Calculated properties

[r²SCAN] BeGe₂O₅ [#58]: ρ = 4.68 g/cc, formation energy with respect to competing phases = 49 meV per atom, cohesive energy Ec = 5.29 eV/atom
[rev-vdW-DF2] Ta7Nb11Te24 [P2/m]: ρ = 8.87 g/cc, formation energy with respect to competing phases = 66 meV per atom, density of states at the Fermi energy = 0.55 per eV per atom
[r²SCAN] rubidium platinum sulfide Rb₂Pt₃S₄ [#69]: ρ = 6.42 g/cc, formation energy with respect to competing phases = -2 meV per atom, cohesive energy Ec = 4.23 eV/atom
[r²SCAN] Tl₂MgNiGaAl₉F₃₆ [#2]: ρ = 4.03 g/cc, formation energy with respect to competing phases = 4 meV per atom, cohesive energy Ec = 5.10 eV/atom
[r2SCAN+rVV10] hafnium tantalum telluride HfTaTe [#129]: ρ = 11.78 g/cc, formation energy with respect to competing phases = 26 meV per atom, cohesive energy Ec = 6.36 eV/atom, density of states at the Fermi energy = 0.57 per eV per atom
[r2SCAN+rVV10] beryllium aluminum sulfide BeAl₂S₄ [#62]: ρ = 2.75 g/cc, formation energy with respect to competing phases = 13 meV per atom, cohesive energy Ec = 4.62 eV/atom
[r2SCAN+rVV10] Mg11HgAs8 [Cc]: ρ = 3.75 g/cc, formation energy with respect to competing phases = 27 meV per atom, cohesive energy Ec = 2.95 eV/atom
[r²SCAN] cubic pyrochlore Cd₂Nb₂O₇: ρ = 6.19 g/cc, formation energy with respect to competing phases = 12 meV per atom, cohesive energy Ec = 5.50 eV/atom; vs experimental value: density 6.28 g/cm³ (cubic, 298 K)
[r²SCAN] cadmium antimonide CdSb₂ [#98]: ρ = 6.11 g/cc, formation energy with respect to competing phases = 8 meV per atom, cohesive energy Ec = 2.11 eV/atom
[r2SCAN+U] ilmenite-type MnSnO₃ [#148]: ρ = 6.08 g/cc, formation energy with respect to competing phases = 1 meV per atom
[r²SCAN] cubic ScN: ρ = 4.30 g/cc, formation energy with respect to competing phases = -280 meV per atom, cohesive energy Ec = 6.59 eV/atom; vs experimental value: density 4.21 g/cm³ (cubic, theoretical density), cohesive energy 6.7 eV per atom (rock-salt)
[r2SCAN+rVV10] gallium aluminum antimonide GaAlSb₂ [#115]: ρ = 4.90 g/cc, formation energy with respect to competing phases = 2 meV per atom, cohesive energy Ec = 3.31 eV/atom
[r²SCAN] Be2(BO3)(OH) [Pbca]: ρ = 2.38 g/cc, formation energy with respect to competing phases = -21 meV per atom, cohesive energy Ec = 5.97 eV/atom; vs experimental value: density 2.35 g/cm³ (hambergite, specific gravity)
[r²SCAN] zinc gallium rhodium oxide Zn₂Ga₃RhO₈ [#166]: ρ = 6.45 g/cc, formation energy with respect to competing phases = -11 meV per atom, cohesive energy Ec = 4.64 eV/atom
[r²SCAN] lithium uranium oxide Li₄UO₅ [#87]: ρ = 5.78 g/cc, formation energy with respect to competing phases = -21 meV per atom, cohesive energy Ec = 5.31 eV/atom
[r²SCAN] yttrium thorium hydride YThH₄ [#123]: ρ = 7.08 g/cc, formation energy with respect to competing phases = -2 meV per atom, cohesive energy Ec = 3.92 eV/atom, density of states at the Fermi energy = 0.22 per eV per atom